Simulation summary

At the DD-RSH-CAM level, a Si-on-Ga substitution (Si_{Ga}) in α-GaAgO2 (remark: further charges may be stable) shows an E(0/+1) - E_VBM of 2.60 eV and an E_CBM - E(0/+1) of 0.04 eV.

According to hybrid DFT (HSE06), an O-on-N substitution (O_{N}) in Ga2ZnGeN4 (space group I-42m) has an E(0/+1) - E_VBM of 2.96 eV and an E_CBM - E(0/+1) of 0.03 eV.

At the hybrid DFT (HSE06) level, Al on Mg's site in MgCrO4 (space group Cmcm) (remark: further charges may be stable) shows an E(0/+1) - E_VBM of 2.78 eV and an E_CBM - E(0/+1) of 1.01 eV.

According to r2SCAN with HSE06 band edges, a K-on-Ba substitution (K_{Ba}) in Nb2Ba4O9 (space group P63/m) (crystallographic site 4f, x/a = 1/3, y/b = 2/3, z/c = 0.14) (remark: further charges may be stable) has an E(−1/+1) - E_VBM of 1.11 eV and an E_CBM - E(−1/+1) of 4.05 eV.

At the hybrid DFT (HSE06) level, an Y self-interstitial (Y_{i}) in Y2BaTe4 (space group Pnma) (remark: further charges may be stable) shows an E(+2/+3) - E_VBM of 0.92 eV, an E_CBM - E(+2/+3) of 0.48 eV, an E(+1/+2) - E_VBM of 1.28 eV and an E_CBM - E(+1/+2) of 0.13 eV.

At the r2SCAN+rVV10 with HSE06 band edges level, a Mg vacancy defect (Vac_{Mg}) in ordered Mg0.5Cd0.5Te (space group Pmn21) (remark: further charges may be stable) shows an E(0/+2) - E_VBM of 0.33 eV, an E_CBM - E(0/+2) of 2.02 eV, an E(−2/−1) - E_VBM of 1.04 eV and an E_CBM - E(−2/−1) of 1.31 eV.

At the r2SCAN+rVV10 with HSE06 band edges level, a La self-interstitial (La_{i}) in Bi2La4S9 (space group Pnma) (remark: further charges may be stable) shows an E(+2/+3) - E_VBM of 1.56 eV, an E_CBM - E(+2/+3) of 0.15 eV, an E(+1/+2) - E_VBM of 1.64 eV, an E_CBM - E(+1/+2) of 0.07 eV, an E(0/+1) - E_VBM of 1.69 eV and an E_CBM - E(0/+1) of 0.02 eV.

According to hybrid DFT (HSE06), a Ga vacancy defect (Vac_{Ga}) in GaSe (space group C2/m) (4i site at (0.25, 0, 0.7)) (remark: further charges may be stable) has an E(−1/+1) - E_VBM of 0.50 eV, an E_CBM - E(−1/+1) of 1.66 eV, an E(−3/−1) - E_VBM of 2.04 eV and an E_CBM - E(−3/−1) of 0.12 eV.